Relaxed structures from a DFT study of Rh(CH2CHCH2)3 adsorbed on Rh(111) precovered with 3.2 CH2CHCH2 per nm²

They can include metastable forms and reference structures, such as a clean host or a free molecule. Learned potentials proposed many of the starting structures, and made any amorphous part.

A slab (C24H40Rh101), relaxed in rev-vdW-DF2 with the first 50 atoms held:
165
Lattice="13.4753 0 0 -6.7377 11.67 0 0 0 27.5" pbc="T T F"
Rh 0 1.556 6
Rh 2.695 1.556 6
Rh 5.39 1.556 6
Rh 8.085 1.556 6
Rh 10.78 1.556 6
Rh -1.347 3.89 6
Rh 1.348 3.89 6
Rh 4.043 3.89 6
Rh 6.738 3.89 6
Rh 9.433 3.89 6
Rh -2.695 6.224 6
Rh 0 6.224 6
Rh 2.695 6.224 6
Rh 5.39 6.224 6
Rh 8.085 6.224 6
Rh -4.043 8.558 6
Rh -1.347 8.558 6
Rh 1.348 8.558 6
Rh 4.043 8.558 6
Rh 6.738 8.558 6
Rh -5.39 10.892 6
Rh -2.695 10.892 6
Rh 0 10.892 6
Rh 2.695 10.892 6
Rh 5.39 10.892 6
Rh 1.348 0.778 8.2
Rh 4.043 0.778 8.2
Rh 6.738 0.778 8.2
Rh 9.433 0.778 8.2
Rh 12.128 0.778 8.2
Rh 0 3.112 8.2
Rh 2.695 3.112 8.2
Rh 5.39 3.112 8.2
Rh 8.085 3.112 8.2
Rh 10.78 3.112 8.2
Rh -1.347 5.446 8.2
Rh 1.348 5.446 8.2
Rh 4.043 5.446 8.2
Rh 6.738 5.446 8.2
Rh 9.433 5.446 8.2
Rh -2.695 7.78 8.2
Rh 0 7.78 8.2
Rh 2.695 7.78 8.2
Rh 5.39 7.78 8.2
Rh 8.085 7.78 8.2
Rh -4.043 10.114 8.2
Rh -1.347 10.114 8.2
Rh 1.348 10.114 8.2
Rh 4.043 10.114 8.2
Rh 6.738 10.114 8.2
Rh 5.39 9.335 10.347
Rh -0.001 0.013 10.377
Rh 5.396 0.013 10.38
Rh 8.078 0.004 10.355
Rh 10.787 0.008 10.369
Rh -1.335 2.349 10.384
Rh 4.037 2.333 10.361
Rh 6.736 2.334 10.398
Rh 9.429 2.341 10.368
Rh 1.334 2.356 10.366
Rh 8.085 4.648 10.392
Rh 0.004 4.683 10.377
Rh 2.696 4.677 10.387
Rh 5.398 4.668 10.377
Rh 10.778 4.67 10.383
Rh -1.343 7.001 10.407
Rh 1.345 6.998 10.417
Rh 4.044 6.984 10.373
Rh 6.735 6.987 10.389
Rh 9.448 6.974 10.383
Rh -2.682 9.328 10.351
Rh 0 9.325 10.367
Rh 2.691 9.338 10.358
Rh 8.084 9.328 10.36
Rh -4.047 11.663 10.362
Rh 2.683 1.533 12.485
Rh -1.34 3.896 12.491
Rh 4.019 3.883 12.479
Rh 8.087 6.212 12.518
Rh -4.062 8.55 12.506
Rh 4.059 8.59 12.479
Rh 6.746 8.561 12.53
Rh -2.744 10.881 12.498
Rh 2.721 10.883 12.494
Rh 8.096 1.494 12.565
Rh 10.777 1.582 12.561
Rh 1.348 3.925 12.628
Rh 6.746 3.857 12.631
Rh 9.439 3.889 12.647
Rh 0.002 6.275 12.615
Rh 2.711 6.265 12.628
Rh -1.392 8.616 12.597
Rh 1.381 8.594 12.601
Rh -5.402 10.842 12.582
Rh 0.019 10.871 12.561
Rh 5.409 10.87 12.574
Rh 5.351 1.53 12.678
Rh 0.005 1.568 12.666
Rh -2.713 6.239 12.708
Rh 5.401 6.226 12.691
H 13.032 0.349 14.142
C 8.898 0.952 14.486
H 2.196 1.412 14.497
C 1.234 1.975 14.516
C -1.286 9.566 14.536
C 9.999 1.903 14.55
C 5.152 2.68 14.599
C 1.227 9.212 14.618
C 0.073 10.111 14.572
H 4.186 3.206 14.665
C 9.695 3.324 14.677
C 1.329 3.417 14.684
C 6.385 3.445 14.674
H -1.604 4.609 14.73
C -1.633 5.705 14.658
C 4.496 6.019 14.734
C -0.332 6.324 14.695
C 3.175 6.613 14.668
C 5.723 6.732 14.732
H 2.473 11.582 14.683
C 5.127 1.274 14.776
C -2.887 6.365 14.824
H 5.715 7.815 14.847
H -4.057 9.731 14.787
H -2.048 10.326 14.769
C 0.052 1.242 14.854
H 3.153 7.684 14.888
H 4.184 0.793 15.027
H 10.95 1.57 14.982
H 2.14 9.698 14.981
H 4.191 9.662 15.027
H 8.004 1.183 15.086
H 7.194 2.839 15.081
H 8.73 3.575 15.123
H 2.263 3.784 15.131
H 4.522 4.98 15.053
H 0.461 5.713 15.127
H 6.622 6.25 15.125
H -0.329 7.332 15.095
H 1.099 8.256 15.133
H -1.489 8.669 15.138
H 0.215 11.074 15.073
H 5.998 0.81 15.237
H 0.445 3.846 15.173
H 10.487 3.874 15.179
H 6.334 4.408 15.186
H 9.726 5.787 15.159
H 2.401 6.067 15.221
H -2.894 7.401 15.169
H -0.722 1.833 15.361
Rh 6.906 10.789 15.412
H 7.82 8.003 15.467
C -4.616 9.861 15.723
C 4.895 9.793 15.853
H 2.761 0.24 16.041
H 11.163 0.221 16.126
C 7.898 8.895 16.088
H 5.181 8.893 16.396
C -4.61 11.099 16.396
C 5.019 11.045 16.473
H 7.6 8.78 17.134
C 6.08 11.245 17.388
H -4.838 11.141 17.462
H 13.004 0.579 17.778
H 6.404 10.425 18.034
